Computed values

Compound; Case; Functional; Remark; Peak force opposing the fragment's departure [eV/Å]; Fragment rise at F_max [Å]
amorphous HfO₂ (6.7 OH per nm²) after substitution of Cl for OH at 3.3 per nm²; recoil ejection of HfCl from the surface, single trajectory, E_recoil = 14.33 eV, HfCl with its bridging ligands kicked collectively along the outward normal, 5 Hf–O + 1 Hf–Cl + 1 Cl–Hf bonds to the surface, Hf depth 3.39 Å below the top atom, cell area 1.19 nm², 0 K, leaving fragment = kicked atoms + ligands still attached − any lost; r2SCAN molecular dynamics; "may be off, as the trajectory didn't conserve energy well; a learned potential made the glass"; 7.64; 0.75